Task: estimate the BEEF-vdW on rev-vdW-DF2 geometries result for an ordered monolayer of the alkene C13H27N (Si-H* + R-CH=CH2 → Si-CH2CH2R*, R = 11-aminoundecyl) on Si(111), with one H on each top Si atom (3.13 molecules per nm², 2 per cell) (remark: this kind of calculation missed its lab check; such changes were mostly too negative).
Answer: change in work function after coating, taken as the vacuum-level step with band bending neglected -1.35 eV

Task: estimate the r²SCAN result for N on B's site in h-BN [P63/mmc] (net spin 1 μB at charge +1 and 0 μB at charge 0) (remark: other motions may carry the capture; such barriers missed their lab check, and real ones can be far lower).
Answer: electron capture barrier from Marcus theory (initial charge state +1) 1.48 eV

Task: estimate the r²SCAN result for an O atom (bonded to 3 Ga; 3.68 Å from the defect) at interstitial H (charge +1; as a hydroxyl; nearest metals Ga at 2.4 Å, Zn at 2.5 Å, Ga at 3.0 Å, Ga at 3.1 Å and Ga at 3.2 Å) in amorphous Ga-Zn-O with Ga:Zn = 5:1 (remark: such values missed their lab check; a learned potential made the glass).
Answer: ¹⁷O quadrupole coupling constant (C_Q) 3.74 MHz and EFG asymmetry parameter η 0.47

Task: estimate the TASK result for an As vacancy near the interface of Al2O3 on cation-terminated In0.5Ga0.5As(001) (7.9 Å into the In0.5Ga0.5As from interface 1, the upper cation-terminated (001) face of In0.5Ga0.5As against Al2O3, at a site bonded to 2 Ga + 2 In) (remark: one site in one model; not converged with the cell's size; the same calculation in HSE06 missed its lab check).
Answer: thermodynamic charge transition level ε(+1/-1) referenced to the In0.5Ga0.5As valence band maximum 0.63 eV

Q: What does HSE06 ΔSCF on r2SCAN+rVV10 geometries give for a surface Zr atom (bonded to 6 O, and to O and C of the adsorbate; 1.3 Å below the adsorbate-free surface's top heavy atom) beside intact adsorbed CO2 on hydroxylated (-111) surface of monoclinic ZrO2 with 4.5 bridging OH groups per nm² (surface coverage 0.75 nm⁻²) (remark: its lab check passed, but had no case like this; its calibration, in a metal, may not carry over; a bond of the surface opens; less sure for a transition metal in a compound)?
A: The E_B(Zr 3d5/2) (adsorbate-free surface E_vac = 0, calibrated to one experimental line) is 186.56 eV.

Task: estimate the r2SCAN+rVV10 result for the reaction Mg-O + HF → Mg-F + H-O of one molecule with one Mg-O bond in CaMgSi2O6 with an amorphous structure (at one 1.92 Å bond picked for a low transition state, with the attacked Mg bonded to 5 O, and the leaving O to 1 Si, 1 Mg and 1 Ca at angles of 119° and 131° to the bond) (remark: this method missed its lab check on reaction energies; a learned potential made the glass; other bonds change too; the search is unsure in glasses with a metal; the molecule falls apart with no barrier; the attacked bond doesn't fully break).
Answer: energy change on reaction, starting from the free gas and the gas-free glass (negative when favoured) -1.60 eV

Q: What does rev-vdW-DF2 give for MoH2Cp2 adsorbed on Mo(321) precovered with 10.8 NH per nm² (1.67 nm² of surface per periodic cell) (remark: a pose with a barely broken bond is lower; an adsorbed state may be short-lived)?
A: The total net Bader charge summed over the adsorbate atoms is -0.01 e, the change in surface work function after adsorption is 0.07 eV and the highest harmonic wavenumber of the adsorbate is 3171 1/cm.

Task: estimate the DD-RSH-CAM result for a Zn dopant on an Al site (Zn_Al) in ordered Ga0.25Al0.75P [P-43m] (atomically ordered alloy) (remark: not converged with the cell's size; this method missed its lab check).
Answer: trap level E_t − E_v (0/-1) 0.15 eV and trap depth E_c − E_t (0/-1) 2.31 eV

Q: What does HSE06 give for In substituting for As near the interface between HfO2 and In-terminated InAs(001) (1.1 Å into the InAs from interface 2, the lower cation-terminated (001) face of InAs against HfO2, at a site bonded to 4 In) (remark: one site in one model; a metastable level; includes a wider rearrangement of the stack; its depth differs with its charge; this method missed its lab check; includes rebonding)?
A: The trap energy E_T − E_v in InAs band-edge reference, vertical transition +1 → 0 is 0.69 eV, the relaxation energy after the vertical transition from charge +1 to 0 is 0.49 eV, the trap energy E_T − E_v in InAs band-edge reference, vertical transition 0 → +1 is -0.20 eV, the relaxation energy after the vertical transition from charge 0 to +1 is 0.40 eV and the mass-weighted displacement ΔQ between charge states +1 and 0 is 43.4 amu^½ Å.

Q: What does PBE0-D3(BJ)/SMD//B3LYP-D4 give for neutral Si–O bond hydrolysis in Si(OSiH3)(OH)2–OSiH3 (SiO2 cluster model) in water (2 additional explicit water molecules, pure water, associative mechanism) (remark: this method missed its lab check; in ωB97M-V/SMD it lies below a neighboring minimum, so is no barrier from that side)?
A: The G_rel of the 2nd TS (H transfer, 25 °C, reference: reactants at infinite separation) is 82.3 kJ mol⁻¹ and the ΔG of TS3 vs. separated reactants (Si-O bond breaking, 2 H transfers, 25 °C) is 83.9 kJ mol⁻¹.

Q: What does r2SCAN+rVV10 give for the band of the bend of OH bonded to two Al (the highest in wavenumber of 4 such; one mode per cell) at the reacting site after the step O-H* + Si(nPr)Cl3 → O-Si(nPr)Cl2* + HCl on hydroxylated α-Al2O3(0001) with a bridging OH density of 15.3 nm⁻² (cell covering 1.4 square nanometres) (remark: such values missed their lab check in r2SCAN+rVV10; the product may have lower forms)?
A: The harmonic vibrational wavenumber ν̃ is 1085 1/cm and the ω_harm (D in place of H) is 797 1/cm.

Task: estimate the r²SCAN result for the F-43m SiGe host with manganese incorporated at 1.56% of the germanium lattice positions (3.7×10²⁰ cm⁻³) (ordered alloy supercell, periodic charge-neutral doping, pristine r2SCAN lattice constants) (remark: not checked against measurements).
Answer: average linear lattice expansion if the cell were free to relax 0.024 %, linear lattice dilation per unit dopant density 0.65 Å³ and theoretical lattice-strain contribution to the doping-induced band gap change 0.001 eV